Simulation summary

pristine (010) facet of Pnma NiSi (smallest lattice constant b), surface Ni atom (bonded to 5 Si, and to As of the adsorbate; 0.1 Å below the adsorbate-free surface's top heavy atom) beside reacted AsH3 (split into AsH (on Ni and Si) and 2 × H (on Si)), at a coverage of 0.89/nm² by r2SCAN ΔSCF on r2SCAN+rVV10 geometries (remark: its lab check passed, but had no case like this; the thin slab distorts; the surface is metastable, as it has a lower form; other products may be lower) → Ni 2p3/2 relative binding energy (substrate line set to zero) -0.57 eV, initial-state contribution to the substrate-referenced nickel 2p3/2 binding-energy shift -0.50 eV, core-hole screening contribution to the Ni 2p3/2 BE shift relative to the substrate signal -0.07 eV